Computed values

compound & space group & theory & energy of formation [eV per atom] \\
\hline
AcPdI & R$\bar{3}$m, rhombohedral & r2SCAN+rVV10 & -1.26 \\
La$_2$Pd$_3$Ga$_4$Sn & P$\bar{4}$m2, tetragonal & r2SCAN & -0.81 \\
Cs3PaU2Se6 & C2/m & r2SCAN+rVV10 & -1.60 \\
Ba$_2$CdF$_6$ & Immm, orthorhombic & r2SCAN & -3.57 \\